Simulation summary

- gas-phase dissociative electron attachment e⁻ + TiMeCl2 → TiMeCl⁻ + Cl: r2SCAN-D4//ωB97X-D3(BJ) (remark: not checked against measurements; a ground state's spin is unsure) E$_{th}$ (thermochemical, 0 K) 4.16 eV
- gas-phase dissociative electron attachment e⁻ + AlMe2Br → AlMe2 + Br⁻: ωB97M-V//ωB97X-D3(BJ) (remark: not checked against measurements) E$_{th}$ (thermochemical, 0 K) 1.36 eV